Calculated properties

| compound | symmetry | theory | result |
|---|---|---|---|
| CuMnVS4 | Imma | DFT-r2SCAN | resistivity times mean free path along worst axis 72.4 ×10⁻¹⁶ Ω m²; spin polarisation of current 100 % |
| Ca2RhSi | R3m | r2SCAN+rVV10 | resistivity times mean free path along worst axis 26.7 ×10⁻¹⁶ Ω m² |
| Zr2Mg2Sc3 | Cmmm, No. 65 | DFT-r2SCAN | resistivity times mean free path along worst axis 28.9 ×10⁻¹⁶ Ω m² |
| CrU2N3 | Immm | DFT-r2SCAN | resistivity times mean free path along worst axis 37.4 ×10⁻¹⁶ Ω m² |
| Zn2AuBaP | I4mm, No. 107 | DFT-r2SCAN | resistivity times mean free path along worst axis 97.4 ×10⁻¹⁶ Ω m² |
| Ir4TaCa2Ge3 | P-4m2, No. 115 | DFT-r2SCAN | resistivity times mean free path along worst axis 90.3 ×10⁻¹⁶ Ω m² |
| Ag10YBa | Pmmm, No. 47 | DFT-r2SCAN | resistivity times mean free path along worst axis 23.6 ×10⁻¹⁶ Ω m² |
| SnInPd4La2 | P-3m1, No. 164 | DFT-r2SCAN | resistivity times mean free path along worst axis 32.9 ×10⁻¹⁶ Ω m² |
| TiMn2Tl2Te6 | C2/m, No. 12 | r2SCAN+rVV10 | resistivity times mean free path along worst axis 54.1 ×10⁻¹⁶ Ω m²; spin polarisation of current 74 % |
| In5Ag6Ca3 | Immm, No. 71 | DFT-r2SCAN | resistivity times mean free path along worst axis 19.7 ×10⁻¹⁶ Ω m² |
| Cu13As2 | P-1, No. 2 | DFT-r2SCAN | resistivity times mean free path along worst axis 15.7 ×10⁻¹⁶ Ω m² |
| YRuSi3 | I4mm | DFT-r2SCAN | resistivity times mean free path along worst axis 19.5 ×10⁻¹⁶ Ω m² |